First-principles data

1. GeSe in non-crystalline form, reaction Ge-Se + HF → Ge-F + H-Se of one molecule with one Ge-Se bond, at one 2.4 Å bond picked as typical, with the attacked Ge bonded to 2 Se and 2 Ge, and the leaving Se to 2 Ge at an angle of 96° to the bond: r2SCAN+rVV10 (remark: a learned potential made the glass; the attacked bond doesn't fully break) zero-point correction to the transition-state energy (relative to the free gas and the empty glass) -0.07 eV, zero-point correction to the reaction energy (from the free gas and the empty glass) -0.03 eV
2. elementary step *SiHCl₃ → *SiHCl₂ + *Cl on Si-terminated C54-TiSi₂(111) in the presence of 4.4 preadsorbed CH₃CH(CH₃)O per nm², 1.36 nm² cell: rev-vdW-DF2 (remark: not checked against measurements; the surface itself rearranges; the layer rearranges into a lower form than its reference; the layer rearranges into a higher form than its reference, and a lower one may exist; an adsorbed state may be short-lived; the layer has a lower arrangement that the search missed; the search may have missed a lower arrangement of the layer) reaction energy (each species adsorbed separately) 0.81 eV
3. atomic tungsten on the silicon-terminated (112) face of tetragonal WSi₂ precovered with oxygen at 14.5 atoms/nm², 1.24 nm² cell: rev-vdW-DF2 (remark: the surface itself rearranges; the layer rearranges into a higher form than its reference, and a lower one may exist; an adsorbed state may be short-lived; the layer has a lower arrangement that the search missed; may include a further rebuilding of the surface) shortest bond from adsorbate W to surface Si 2.48 Å, shortest bond from adsorbate W to surface W 2.56 Å
4. five-coordinate site of ScF₃(100), reaction ScI* + F* + HI(g) → ScI2* + HF(g) at a top Sc atom (originally bonded to 5 F), 1.62 nm² cell: HSE06-D3(BJ)//r2SCAN+rVV10 (remark: not checked against measurements; a state may be metastable; includes a rearrangement of the surface) reaction energy of the ligand's uptake 0.05 eV
5. product-side complex on the gas-phase ligand-exchange pathway from Ta(CH₃O)₅ + Zn(C₂H₅)₂ to Ta(C₂H₅)(CH₃O)₄ + Zn(C₂H₅)(CH₃O), singlet: ωB97M-V//ωB97X-D3(BJ) (remark: not checked against measurements) enthalpy at 298 K relative to the separated reactants -78.7 kJ/mol
6. pristine W(110) after an uptake of 1.2 F atoms nm⁻², recoil ejection of WF from the surface, kick along the outward normal to the group WF as a whole with ligands that it shared with its neighbours, which has 10 W-W and 1 F-W bonds to the surface and whose W lies 1.62 Å below the highest atom, 0.85 nm² cell at 0 K: PBEsol on r2SCAN geometries (remark: the same calculation in r2SCAN missed its lab check on differences between elements' cohesive energies) frozen-atom removal energy (to take neutral WF far away with every atom frozen) 11.39 eV
7. 2H-AlN, Li dopant on an Al site (LiAl), charge +1, spin 3/2, about C3v symmetry, nucleus: N with 4 Al at 1.87 to 1.94 Å, 3.13 Å from the atom with the most spin: r2SCAN on HSE06 geometries (remark: in a test radical the isotropic part was over 25% off the all-electron value) isotropic ¹⁴N hyperfine coupling a 0.51 MHz, axial ¹⁴N hyperfine coupling b (A∥ = a + 2b) 0.19 MHz
8. amorphous In-Ga oxide (In:Ga = 1:5), O atom (bonded to 2 In and 1 Ga; 2.44 Å from the defect) at an O vacancy (charge +2; the missing O was bonded to 1 In and 2 Ga; nearest metals In at 1.9 Å, Ga at 2.0 Å, Ga at 2.6 Å, Ga at 2.7 Å and In at 3.3 Å): LAK on r2SCAN geometries (remark: such values missed their lab check; a learned potential made the glass; includes a lasting rearrangement of the glass) quadrupole coupling C_Q of ¹⁷O 3.95 MHz